Calculated properties

Formula  Space group  Functional  Result
tetragonal Mn2Rh9Zn  P4/mmm, no. 123  r²SCAN + SOC  Mn orbital moment for magnetization along the c axis 0.026 Bohr magnetons; orbital moment μ_L of Mn for spins parallel to the a axis 0.025 Bohr magnetons
MnCuAs  Pnma  r²SCAN + SOC  m_orb(Mn) for M ∥ b 0.011 Bohr magnetons; orbital moment μ_L of Mn for spins parallel to the a axis 0.013 Bohr magnetons
tetragonal Ti2Pd5Cu  I4/mmm, no. 139  r²SCAN + SOC  orbital moment μ_L of Ti for spins parallel to the a axis -0.003 Bohr magnetons
monoclinic CsFeH3CP2O10  P21/c, no. 14  r²SCAN + SOC  orbital moment per Fe atom for M ∥ [0.11 0 1] 0.014 Bohr magnetons; orbital moment per Fe atom for M ∥ [1 0 0.26] 0.014 Bohr magnetons
monoclinic Tl3Bi2CrSe6  C2/m, no. 12  r²SCAN + SOC  orbital moment per Bi atom for M ∥ [1 0 −0.23] -0.006 Bohr magnetons; orbital moment per Cr atom for M ∥ [1 0 −0.23] -0.020 Bohr magnetons
orthorhombic Mn5Rh  Cmmm, no. 65  r²SCAN + SOC  m_orb(Rh) for M ∥ b 0.000 Bohr magnetons
rhombohedral ScFe3Co8Ga4  R-3m, no. 166  r²SCAN + SOC  orbital moment μ_L of Sc for spins parallel to the a axis -0.005 Bohr magnetons
tetragonal CaFePdGe2  I-4m2, no. 119  r²SCAN + SOC  Fe orbital moment for magnetization along the c axis 0.048 Bohr magnetons; Ge orbital moment for magnetization along the c axis -0.003 Bohr magnetons; orbital moment μ_L of Fe for spins parallel to the a axis 0.070 Bohr magnetons; orbital moment μ_L of Ge for spins parallel to the a axis 0.000 Bohr magnetons
cubic CrZn7  Fm-3m, no. 225  r²SCAN + SOC  Cr orbital moment for magnetization along the c axis -0.018 Bohr magnetons; orbital moment μ_L of Cr for spins parallel to the a axis -0.016 Bohr magnetons
monoclinic Y2MnO2Se2  C2/m, no. 12  r²SCAN + SOC  orbital moment per Mn atom for M ∥ [1 −0.07 0.64] 0.011 Bohr magnetons; orbital moment per Mn atom for M ∥ [0.11 0 1] 0.005 Bohr magnetons
rhombohedral RbCrS2  R-3m, no. 166  r²SCAN + SOC  Cr orbital moment for magnetization along the c axis -0.018 Bohr magnetons; orbital moment μ_L of Cr for spins parallel to the a axis -0.017 Bohr magnetons
CrPd2  Immm  r²SCAN + SOC  orbital moment per Cr atom for M ∥ [1 −0.70 0] 0.029 Bohr magnetons; orbital moment per Pd atom for M ∥ [1 −0.70 0] 0.030 Bohr magnetons; orbital moment per Cr atom for M ∥ [1 0.78 0] 0.015 Bohr magnetons; orbital moment per Pd atom for M ∥ [1 0.78 0] -0.001 Bohr magnetons
tetragonal ZrCoNiSi2  I-4m2, no. 119  r²SCAN + SOC  Zr orbital moment for magnetization along the c axis 0.004 Bohr magnetons; Ni orbital moment for magnetization along the c axis 0.014 Bohr magnetons; orbital moment μ_L of Zr for spins parallel to the a axis 0.006 Bohr magnetons; orbital moment μ_L of Co for spins parallel to the a axis 0.037 Bohr magnetons
monoclinic Cs4Fe2O5  C2/c, no. 15  r²SCAN + SOC  orbital moment per Fe atom for M ∥ [−0.96 0 1] 0.017 Bohr magnetons; orbital moment per Fe atom for M ∥ [1 0 0.93] 0.017 Bohr magnetons
tetragonal MgMnAu2  P4/mmm, no. 123  r²SCAN + SOC  Mn orbital moment for magnetization along the c axis -0.013 Bohr magnetons
tetragonal TiFeCo2Ir2Ga2  P-4m2, no. 115  r²SCAN + SOC  Fe orbital moment for magnetization along the c axis 0.084 Bohr magnetons; Co orbital moment for magnetization along the c axis 0.023 Bohr magnetons; orbital moment μ_L of Ti for spins parallel to the a axis -0.011 Bohr magnetons; orbital moment μ_L of Fe for spins parallel to the a axis 0.087 Bohr magnetons
Ni2Pt9Zn  P4/mmm  r²SCAN + SOC  Ni orbital moment for magnetization along the c axis 0.022 Bohr magnetons; orbital moment μ_L of Ni for spins parallel to the a axis 0.024 Bohr magnetons
tetragonal CoZnAs  P4/nmm, no. 129  r²SCAN + SOC  orbital moment μ_L of Co for spins parallel to the a axis 0.028 Bohr magnetons
tetragonal Ca2FeZnN  P4/mmm, no. 123  r²SCAN + SOC  Fe orbital moment for magnetization along the c axis 0.069 Bohr magnetons; orbital moment μ_L of Fe for spins parallel to the a axis 0.027 Bohr magnetons
tetragonal Co3RhPt12  P4/mmm, no. 123  r²SCAN + SOC  Rh orbital moment for magnetization along the c axis 0.028 Bohr magnetons; m_orb(Rh) for M ∥ [110] 0.032 Bohr magnetons
cubic FeCuAl2  Fm-3m, no. 225  r²SCAN + SOC  Fe orbital moment for magnetization along the c axis 0.041 Bohr magnetons; orbital moment μ_L of Fe for spins parallel to the a axis 0.041 Bohr magnetons
orthorhombic ZrCrP  Pnma, no. 62  r²SCAN + SOC  Cr orbital moment for magnetization along the c axis -0.007 Bohr magnetons; orbital moment μ_L of Cr for spins parallel to the a axis -0.007 Bohr magnetons
tetragonal Co2ZnGa2  P4/mbm, no. 127  r²SCAN + SOC  Ga orbital moment for magnetization along the c axis -0.001 Bohr magnetons; orbital moment μ_L of Ga for spins parallel to the a axis -0.003 Bohr magnetons
rhombohedral Co2IrPd  R-3m, no. 166  r²SCAN + SOC  Ir orbital moment for magnetization along the c axis 0.041 Bohr magnetons; orbital moment μ_L of Ir for spins parallel to the a axis 0.098 Bohr magnetons; orbital moment μ_L of Pd for spins parallel to the a axis 0.026 Bohr magnetons
tetragonal Zr2Co2Pt  P4/mbm, no. 127  r²SCAN + SOC  Zr orbital moment for magnetization along the c axis -0.014 Bohr magnetons; orbital moment μ_L of Zr for spins parallel to the a axis -0.005 Bohr magnetons
orthorhombic MgRhPd14  Amm2, no. 38  r²SCAN + SOC  m_orb(Rh) for M ∥ b 0.101 Bohr magnetons; orbital moment μ_L of Rh for spins parallel to the a axis 0.098 Bohr magnetons
rhombohedral BiCrSe2  R-3m, no. 166  r²SCAN + SOC  Cr orbital moment for magnetization along the c axis 0.002 Bohr magnetons; Se orbital moment for magnetization along the c axis 0.010 Bohr magnetons; orbital moment μ_L of Cr for spins parallel to the a axis -0.005 Bohr magnetons; orbital moment μ_L of Se for spins parallel to the a axis 0.007 Bohr magnetons
monoclinic MnCr2Se6  C2/m, no. 12  r²SCAN + SOC  m_orb(Mn) for M ∥ b 0.029 Bohr magnetons; m_orb(Cr) for M ∥ b -0.010 Bohr magnetons; orbital moment per Mn atom for M ∥ [0.48 0 1] 0.026 Bohr magnetons; orbital moment per Cr atom for M ∥ [0.48 0 1] -0.006 Bohr magnetons
orthorhombic CrFeB2  Amm2, no. 38  r²SCAN + SOC  m_orb(Cr) for M ∥ b 0.009 Bohr magnetons; m_orb(Fe) for M ∥ b 0.036 Bohr magnetons; orbital moment μ_L of Cr for spins parallel to the a axis 0.010 Bohr magnetons; orbital moment μ_L of Fe for spins parallel to the a axis 0.029 Bohr magnetons
hexagonal Ba3Fe2IrO9  P63mc, no. 186  r²SCAN + SOC  Ir orbital moment for magnetization along the c axis 0.002 Bohr magnetons; orbital moment μ_L of Ir for spins parallel to the a axis -0.008 Bohr magnetons
orthorhombic V3CrFe2  Cmmm, no. 65  r²SCAN + SOC  Cr orbital moment for magnetization along the c axis -0.004 Bohr magnetons; orbital moment μ_L of Cr for spins parallel to the a axis -0.004 Bohr magnetons
trigonal TiMo3Fe8  P3m1, no. 156  r²SCAN + SOC  orbital moment μ_L of Ti for spins parallel to the a axis -0.013 Bohr magnetons